LiPtO(AsO4) in P-1
functional: HSE06
calculated band-gap energy: 1.83 eV

Zn4Zr3TiN8 in P3m1, (01-11) surface
functional: r²SCAN
specific surface energy: 1.39 J m⁻²

Mg2Rh2B in Cmmm
functional: r²SCAN
E_f: -0.38 eV per atom

TaReN2 in P-6m2
functional: PBEsol
calculated band-gap energy: 0.00 eV

Sc4MgHfOs4 in P4/m
functional: r²SCAN
E_f: -0.23 eV per atom

Cs2HgZn2GeTe6 in C2/c, temperature: 300
functional: Boltzmann equation in r²SCAN
directionally averaged lattice thermal conductivity κ_L at 300 K from the r2SCAN phonon BTE: 0.32 W/(m·K)
lattice thermal conductivity along the least conductive direction at 300 K (BTE, r2SCAN): 0.20 W/(m·K)
anisotropy factor κ_lat(max)/κ_lat(min) at T = 300 K from the BTE with the r2SCAN meta-GGA: 1.88
mean phonon Γ/ω (r2SCAN, 300 K): 4.3 %
proportion of the phonon thermal conductivity due to interband tunnelling at 300 K in r2SCAN: 38 %

BeB2O4 in Pna21
functional: r²SCAN
calculated band-gap energy: 9.11 eV

NaLiBrCl in R3m
functional: r²SCAN
density: 2.82 g/cm^3
energy relative to competing phases: 31 meV atom⁻¹
E_coh: 3.23 eV per atom

HgCdAsI in Pna21
functional: r²SCAN+rVV10
shear modulus of elasticity: 8 GPa
Young's modulus (Y): 20 GPa

Zn(OH)2·H2O(0001) slab in R3
functional: r²SCAN
remark: perhaps lowered by a distortion
specific surface energy: 0.36 J m⁻²

GeBr2 in P21/m, carriers: electrons
functional: a thermal average over PBEsol's bands (fitted to HSE06's)
electron conductivity effective mass (HSE06): 0.275 m0

Ru4Pd2Ag7Zn2Ge2Si in P4/mmm, spin-orbit: if heavy
functional: r²SCAN
300 K resistivity of 8-nm-wide square nanowires from r2SCAN, corrected for spin-orbit interaction where applicable: 16.5 uOhm cm

zinc-blende CdTe in F-43m, temperature: 300
functional: Boltzmann equation in r²SCAN
orientationally averaged κ_lat at 300 K from r2SCAN: 6.2 W/(m·K)
lattice thermal conductivity along the least conductive direction at 300 K (BTE, r2SCAN): 6.18 W/(m·K)
anisotropy factor κ_lat(max)/κ_lat(min) at T = 300 K from the BTE with the r2SCAN meta-GGA: 1.00
average frequency-normalised phonon linewidth at 300 K (Boltzmann transport, r2SCAN): 2.70 %
fractional contribution of intermode tunnelling to κ_ph at T = 300 K from the phonon Boltzmann equation in r2SCAN: 1.77 %
observed: thermal conductivity 0.06 W/(cm K) (298 K, approximate value)

CuAlS2 in Pna21
functional: HSE06
calculated smallest direct gap: 3.30 eV
density: 3.43 g/cm^3
energy relative to competing phases: -84 meV atom⁻¹
observed: CuAlS2 (chalcopyrite, I-42d): band gap 3.49 eV, density 3.47 g/cm³

AuInSnTe4 in I-4, temperature: 900, bands: hse06, carriers: electrons, doping: 19
functional: r²SCAN's bands fitted to HSE06's (with spin-orbit coupling)
energy gap E_g of the band structure used, at the HSE06+SOC level: 0.64 eV

ZnSiAs2 in Pmc21, carriers: holes
functional: HSE06
HSE06 hole effective mass along the lightest direction: 0.14 m0
largest eigenvalue of the HSE06 hole effective mass tensor: 0.93 m0
assured hole density-of-states effective mass (HSE06): 0.43 m0
hole Fermi surface complexity factor (HSE06): 1.6
assured N_v*K* for holes (HSE06): 1.6
smallest HSE06 direct gap between the top two valence bands near the band edge: 0.35 eV

Pd2GeAs in Pmn21
functional: r²SCAN
shear modulus of elasticity: 38 GPa
Young's modulus (Y): 105 GPa

InTe(11-24) slab in P63/mmc
functional: r²SCAN+rVV10
specific surface energy: 0.48 J m⁻²

ScVCrSn in F-43m
functional: r²SCAN
shear modulus of elasticity: 60 GPa
Young's modulus (Y): 148 GPa

KGa2(N3)N2 in Cmc21
functional: HSE06, on the structure from r²SCAN
high-frequency dielectric constant (HSE06): 3.64

Cs2(NO3)Br in Imm2, element: N, hole: whole
functional: r²SCAN
first peak position above the first inflection point: 0.4 eV

Li3ScTi4Co2Ni3Ge5 in P1
functional: Boltzmann transport at a constant relaxation time (r²SCAN's bands fitted to HSE06's, with spin-orbit coupling)
peak thermoelectric power factor (PF) for electrons at 600 K with a constant relaxation time of 10 fs: 24.9 μW/(cm K²)
maximum n-type power factor along the best axis at 600 K (τ = 10 fs): 37.9 μW/(cm K²)
p-type PF_max (600 K, τ = 10 fs): 53.8 μW/(cm K²)
maximum p-type power factor along the best axis at 600 K (τ = 10 fs): 64.4 μW/(cm K²)
electron conductivity effective mass at n = 10²¹ cm⁻³ and 600 K: 1.93 m0
thermopower at 600 K for electron doping of 10²¹ cm⁻³ within the constant scattering time approximation: -130 μV K⁻¹

CdAu2SnS4 in C2/m
functional: HSE06
calculated smallest direct gap: 1.26 eV

KMg4(PO4)3 in Pnnm
functional: r²SCAN
net spin moment: 0.00 μ_B/atom

ordered Hf0.5Zr0.5Au2 in P4/mmm
functional: r²SCAN
remark: the magnetic order is undecided
site magnetic moment (max.): 0.22 μ_B
saturation magnetization: 0.02 T
spin polarization ratio at the Fermi energy (absolute value): 1 %
E(lowest non-FM order) − E(FM): 2 meV per magnetic atom

K3As6P in P41
functional: r²SCAN+rVV10
mean refractive index change per unit pressure: 89.96 10⁻³ per GPa
maximum stress-optic coefficient: 101.35 per TPa
maximum acousto-optical figure of merit n⁶p²/(ρv³) for longitudinal sound waves: 271.40 10⁻¹⁵ s³/kg
highest value of the Brillouin figure n⁷p²/(ρv): 2475 10⁻⁹ m² s/kg

CaHgO2 in R-3m
functional: r²SCAN+rVV10
atomic volume: 16.9 A^3/atom

Ba6SrNi2O9 in I4mm
functional: PBEsol+U, on the structure from r²SCAN+U, of the electrons alone, at long wavelengths
optical refractive index: 2.107
refractive index anisotropy (Δn): 0.009

SiTe2 in I-42d
functional: r²SCAN+rVV10
net spin moment: 0.00 μ_B/atom

InNb4O5F(001) slab in P4/mmm
functional: r²SCAN
specific surface energy: 0.41 J m⁻²

Hf7C5Cl4 in P-3m1
functional: r²SCAN, from the optical spectrum
Drude plasma energy ħω_p: 3.33 eV

CuAu-type AgInS2, temperature: 600, bands: hse06, carriers: holes, doping: 19
functional: r²SCAN's bands fitted to HSE06's (with spin-orbit coupling)
energy gap E_g of the band structure used, at the HSE06+SOC level: 1.29 eV